Computed values

Calculations on a (110) film of Zr2FeIn (about 9 Å thick (on the ordered crystal's own axes)) with r2SCAN yield a net moment of 0.14 μB per atom. With BEEF-vdW, we obtain for a nanosheet of VSn2S4Se2 [C2/m] (1 layer thick) a net moment of 0.11 μB per atom. Calculations on the (010) facet of Zr3TiVN5 [Imm2] (6.7 Å thick film) with PBEsol (remark: not the ground state) yield a net moment of 0.00 μB per atom. With r2SCAN, we obtain for Mn2ReCdGe2 [Cccm] a net moment of 1.19 μB per atom. With r2SCAN, we obtain for MnFeTi3O8 [Cm] (remark: not the ground state) a net moment of 0.69 μB per atom. With PBEsol+SOC, we obtain for the (100) facet of HfMoO4 [Cmmm] (6.7 Å thick film) a net moment of 0.00 μB per atom. With r2SCAN, we obtain for the (100) facet of RbMgMnCl6 [C2] (9.8 Å thick film) a net moment of 0.44 μB per atom. With WC, we obtain for Mn3Ga2Al [Cmmm] a net moment of 1.24 μB per atom. With LDA, we obtain for Ru4Pt2CoNiAl8 [I4/mmm] a net moment of 0.02 μB per atom. Calculations on a (10-10) film of CrPdP (about 11 Å thick, with W for the outermost Cr) with PBEsol yield a net moment of 0.56 μB per atom. Calculations on the (0001) facet of RhCo4 [R-3m] (10.1 Å thick film) with PBEsol yield a net moment of 1.46 μB per atom. With HISS, we obtain for BaCuCoF6 [C2] a net moment of 0.44 μB per atom.